Simulation summary

r²SCAN gives a platinum-for-nickel substitution (PtNi) in NiZrGeAs [P4/nmm] (1 in 8) a cell parameter a of 3.729 Å, a cell parameter along the c axis of 9.373 Å, an average bond length at the dopant site (8 nearest neighbors) of 2.588 Å and a volumetric strain based on volume per atom of 1.191 %.
MS2 gives the (100) surface of SrScAgTe₃ [P2₁/m] (16.2 Å film) an electron affinity χ of 4.53 eV.